Computed values

The etch step (*O)2SiF2 + PF5(g) → (*O)SiF3 + *OPF4 (PF5 breaking the Si-O back bond; once the site has reacted with 1 HF) on α-cristobalite SiO₂(101) at a single-silanol coverage of 4.9 groups/nm² (1.63 nm² cell) was studied in r2SCAN+rVV10 (remark: charges from the smooth valence density), where its Bader charge of the reacting Si atom at the transition state equals 3.29 e, its Bader charge of the reacting O atom at the transition state equals -1.55 e, its Bader charge of the reacting P atom at the transition state equals 3.83 e and its Bader charge of the reacting F atom at the transition state equals -0.81 e.

Within r2SCAN+rVV10, the reaction C7H5O2* + H* → PhCOOH at a full inhibitor layer of benzoic acid (bound by PhCOOH + NH2* → C7H5O2* + NH3; 4.3 per nm²) on a-Si₃N₄ surface bearing 4.3 NH₂ groups and 4.3 NH groups per nm² (1.16 nm² cell) (remark: one patch of a glass that a learned potential made; the saddle may be that of another motion; the slab has a lower form) is found to have a Bader charge of the reacting Si atom at the transition state of 3.15 e, a Bader charge of the reacting N atom at the transition state of -2.25 e and a Bader charge of the reacting H atom at the transition state of 0.61 e.